First-principles data

Task: estimate the GGA-PBEsol result for Ga₃Al₂As₄Sb in Imm2, no. 44.
Answer: V/N 24 Å^3/atom

Q: What does PET-MAD-S 1.6 (machine-learned potential) give for CuScTe2 in I-42d?
A: The V/N is 30 Å^3/atom.